Calculated properties

Pb2MgZnSe4 in Pmmm by WC → calculated energy band gap 0.0 eV
rhombohedral S in R-3, -2.25% equibiaxial strain in (11-20) by optPBE-vdW → calculated energy band gap 1.8 eV [experiment: unstrained S (orthorhombic, Fddd): band gap 2.6 eV]
Zn9Te2SeC9 in P-62m by HSE06 → calculated energy band gap 0.0 eV
C40 VSi2 by HSE06 → calculated energy band gap 0.0 eV [experiment: band gap 0 eV (a metal, no gap)]
KZn4P3 in R-3m by HSE12 → calculated energy band gap 1.3 eV
Ga4Al2N5P in Cm, under an applied pressure of 6 GPa by r2SCAN0 → calculated energy band gap 2.1 eV
distorted-rutile NbO2 in I41/a by PBEsol+DMFT → calculated energy band gap 0.4 eV [experiment: band gap 0.88 eV]
BaSrHf2O6 in Fm-3m by r2SCAN+rVV10 → calculated energy band gap 4.3 eV
GeSiCSn in I212121, -1% uniaxial deformation along [010] by evGW@r2SCAN → calculated energy band gap 0.8 eV
ScZr2Ag3Al3 in Amm2 by r²SCAN → calculated energy band gap 0.0 eV
Fe3NiSi4 in R3, at 2.5 GPa by GAM → calculated energy band gap 0.0 eV
Cl in Pbca, under an applied pressure of 4 GPa by HSE06+D3 → calculated energy band gap 3.6 eV